Simulation summary

r2SCAN-L run on MgLaAgSn2 [I-4m2, no. 119] finished: electronic DOS in a window of about ±0.2 eV centered on the Fermi energy = 0.593 states/eV per atom
DFT (PBEsol) run on MnRh2Pd6 [C2/m, no. 12] (remark: not the ground state) finished: electronic DOS in a window of about ±0.2 eV centered on the Fermi energy = 1.520 states/eV per atom, spin polarisation of the electronic states near the Fermi level = 21.31 %, maximum spin magnetic moment on a single atom = 3.582 Bohr magnetons